Calculated properties

DFT (PBEsol) run on cubic Al4NiCoO8 (#216) (remark: not the ground state) finished: lowest zone-center optical phonon frequency (negative if imaginary) = 184.9 cm⁻¹